Computed values

Co1 Cr3 Nb1 Ta1 [No. 13] (superlattice, 2/2 stacking) was studied in DFT (r2SCAN), where its calculated energy gap equals 0.0 eV. Ca1 Mg1 O6 Sn2 [No. 38] (superlattice, 1/1 stacking) was studied in hybrid DFT (HSE06), where its electron effective mass equals 0.29 m₀. Within PET-MAD-S 1.6 (machine-learned potential), Ru2 Ta5 V5 [No. 47] (superlattice, 1/1 stacking) is found to have a Voigt–Reuss–Hill shear modulus of 78.28 GPa, an aggregate Young's modulus Y (VRH) of 204.9 GPa, a Poisson's ratio νH in the Hill approximation of 0.308, a vL (polycrystal) of 4.796 km/s, a vt (polycrystal) of 2.524 km/s and a θD from elastic constants of 338.2 K. Within DFT (r2SCAN), Co2 Ni1 Zr2 [No. 71] is found to have a formation energy from the elements of -0.2 eV atom⁻¹. Si1 Ti1 Zr1 [No. 28] (superlattice, 2/2 stacking) was studied in DFT (r2SCAN), where its formation energy from the elements equals -0.6 eV atom⁻¹. In2 Pt1 [No. 225] was studied in r2SCAN+SOC, where its formation energy from the elements equals -0.6 eV atom⁻¹. Mn2 Nb1 Ni4 Ta1 [No. 129] (superlattice, 2/2 stacking) was studied in PBEsol+DMFT, where its largest long-lived d-shell local moment in the paramagnetic state equals 2.186 μB and its largest instantaneous d-electron local moment equals 2.781 μB. C3 Nb2 Ta2 [No. 166] (superlattice, 2/2 stacking) was studied in hybrid DFT (HSE06), where its N(E) within ~0.4 eV of EF equals 0.221 states/eV per atom.